A (10-10)-oriented surface of RbMgCl3 (#194) (terminated by Rb2Cl2 over 2 Cl, from the bulk band edges) was studied in HSE06, where its CBM depth below vacuum equals 0.73 eV.
Within r²SCAN+rVV10, a (010)-oriented surface of BaSrTiSe4 (#11) (terminated by Se over BaSrTiSe2, from the bulk band edges) is found to have a CBM depth below vacuum of 3.94 eV.